DFT results

ScZr5Rh6 (Cmmm, no. 65) by PBEsol (remark: without LO-TO splitting) → highest phonon wavenumber at q = 0 (without LO–TO splitting) 255 cm^-1
Hf3Ir2RhAl3 (P-62m, no. 189) by MACE-MPA-0 (machine-learned potential) (remark: without LO-TO splitting) → highest phonon wavenumber at q = 0 (without LO–TO splitting) 309 cm^-1
MnFe5Ni4 (P4mm, no. 99) by SevenNet-l3i5 (machine-learned potential) (remark: without LO-TO splitting) → highest phonon wavenumber at q = 0 (without LO–TO splitting) 326 cm^-1
Sc4SiTe3 (I4/mmm, no. 139) by PBEsol (remark: without LO-TO splitting) → highest phonon wavenumber at q = 0 (without LO–TO splitting) 352 cm^-1
W2MoCo3 (Pmm2, no. 25) by PBEsol (remark: without LO-TO splitting) → highest phonon wavenumber at q = 0 (without LO–TO splitting) 251 cm^-1
Ta3Ru4Al (P4/mmm, no. 123) by PBEsol (remark: without LO-TO splitting) → highest phonon wavenumber at q = 0 (without LO–TO splitting) 358 cm^-1
MoPtNi2 (I-4m2) by PBEsol (remark: without LO-TO splitting) → highest phonon wavenumber at q = 0 (without LO–TO splitting) 251 cm^-1
LaTlSSe (R3m, no. 160) by PBEsol (remark: without LO-TO splitting) → highest phonon wavenumber at q = 0 (without LO–TO splitting) 205 cm^-1
Zr2Ag3 (I4/mmm, no. 139) by EAM (force field) (remark: doubtful: it relaxed to a cell whose proportions differ from the given one's by over 8%; without LO-TO splitting) → highest phonon wavenumber at q = 0 (without LO–TO splitting) 192 cm^-1
LaTi2Ga4 (I4/mmm, no. 139) by PET-MAD-S 1.6 (machine-learned potential) (remark: without LO-TO splitting) → highest phonon wavenumber at q = 0 (without LO–TO splitting) 261 cm^-1
MgPbSSe (P-6m2, no. 187) by PET-OMat-S (machine-learned potential) (remark: without LO-TO splitting) → highest phonon wavenumber at q = 0 (without LO–TO splitting) 338 cm^-1
YNpSb2 (P4/mmm, no. 123) by r2SCAN (remark: doubtful; without LO-TO splitting) → highest phonon wavenumber at q = 0 (without LO–TO splitting) 157 cm^-1
Zr4Mn (I4/m, no. 87) by MACE-MPA-0 (machine-learned potential) (remark: without LO-TO splitting) → highest phonon wavenumber at q = 0 (without LO–TO splitting) 152 cm^-1
NaAg2TlSe2 (P-3m1) by PBEsol (remark: without LO-TO splitting) → highest phonon wavenumber at q = 0 (without LO–TO splitting) 164 cm^-1
ThIrBi (F-43m, no. 216) by PBEsol (remark: without LO-TO splitting) → highest phonon wavenumber at q = 0 (without LO–TO splitting) 130 cm^-1
Au3Ag7 (C2/m) by EAM (force field) (remark: without LO-TO splitting) → highest phonon wavenumber at q = 0 (without LO–TO splitting) 170 cm^-1
Sr2PbSnO6 (P21/c, no. 14) by MACE-MPA-0+D3(BJ) (machine-learned potential) (remark: without LO-TO splitting) → highest phonon wavenumber at q = 0 (without LO–TO splitting) 655 cm^-1
RuRh2Pt (I-4m2) by PBEsol (remark: without LO-TO splitting) → highest phonon wavenumber at q = 0 (without LO–TO splitting) 222 cm^-1
Hf2CSe (P63/mmc, no. 194) by PBEsol (remark: without LO-TO splitting) → highest phonon wavenumber at q = 0 (without LO–TO splitting) 594 cm^-1
Ti3Co2Al3 (P-62m) by EAM (force field) (remark: doubtful: it relaxed to a cell whose proportions differ from the given one's by over 8%; without LO-TO splitting) → highest phonon wavenumber at q = 0 (without LO–TO splitting) 280 cm^-1
WPt2Ni (I4/mmm) by MACE-MPA-0 (machine-learned potential) (remark: without LO-TO splitting) → highest phonon wavenumber at q = 0 (without LO–TO splitting) 216 cm^-1
Ba2NiCu (R3m, no. 160) by MACE-MPA-0 (machine-learned potential) (remark: without LO-TO splitting) → highest phonon wavenumber at q = 0 (without LO–TO splitting) 135 cm^-1
MnAgZn (P4/nmm) by PBEsol (remark: without LO-TO splitting) → highest phonon wavenumber at q = 0 (without LO–TO splitting) 329 cm^-1
Y3Ag2Al (P-3m1, no. 164) by PET-OMat-S (machine-learned potential) (remark: without LO-TO splitting) → highest phonon wavenumber at q = 0 (without LO–TO splitting) 233 cm^-1
Co5CuGa4 (P4/mmm, no. 123) by MACE-MPA-0 (machine-learned potential) (remark: without LO-TO splitting) → highest phonon wavenumber at q = 0 (without LO–TO splitting) 229 cm^-1
Na2TcI6 (R-3, no. 148) by rVV10 (remark: without LO-TO splitting) → highest phonon wavenumber at q = 0 (without LO–TO splitting) 173 cm^-1
FeNi5 (Pmmm, no. 47) by PBEsol (remark: without LO-TO splitting) → highest phonon wavenumber at q = 0 (without LO–TO splitting) 297 cm^-1
Hf4NiGe (I422, no. 97) by PET-OMat-S (machine-learned potential) (remark: without LO-TO splitting) → highest phonon wavenumber at q = 0 (without LO–TO splitting) 231 cm^-1
MgPd6Ag5 (Cmmm, no. 65) by EAM (force field) (remark: doubtful: it relaxed to a cell whose proportions differ from the given one's by over 8%; without LO-TO splitting) → highest phonon wavenumber at q = 0 (without LO–TO splitting) 321 cm^-1
Y2MnAsO8 (I-4m2, no. 119) by PET-OMat-S (machine-learned potential) (remark: without LO-TO splitting) → highest phonon wavenumber at q = 0 (without LO–TO splitting) 832 cm^-1
Ba4SbTe2Br (I4/mmm) by MACE-MPA-0 (machine-learned potential) (remark: without LO-TO splitting) → highest phonon wavenumber at q = 0 (without LO–TO splitting) 115 cm^-1
Nb3V3Pt2 (R32, no. 155) by MACE-MPA-0 (machine-learned potential) (remark: without LO-TO splitting) → highest phonon wavenumber at q = 0 (without LO–TO splitting) 217 cm^-1